Computed values

| Compound | Symmetry | Theory | V/N [Å³ per atom] |
|---|---|---|---|
| Zn₃BN₃ | P2₁/c | r²SCAN | 10.7 |